First-principles data

HSE06 on r2SCAN geometries predicts that a Ga atom (with a share of the trapped electrons; neighbours O at 1.90, 1.91 and 1.95 Å; nearest metal In at 2.73 Å; 2.55 Å from the defect) at an O vacancy holding one H (charge -1; as H on metal; the missing O was bonded to 3 Ga; nearest metals Ga at 1.9 Å, Ga at 2.4 Å, Ga at 2.5 Å, Ga at 2.7 Å and Zn at 3.4 Å) in amorphous InGaZnO4 (cooled at 3 K/ps) (remark: such values missed their lab check; a learned potential made the glass; it may ionize in a larger cell; metals trap two of the electrons, and in HSE06 such forms are almost never as stable as charge +1; the sign means little, as η is near 1) has a quadrupole coupling C_Q of ⁷¹Ga of 15.7 MHz and a field-gradient asymmetry η of 0.93.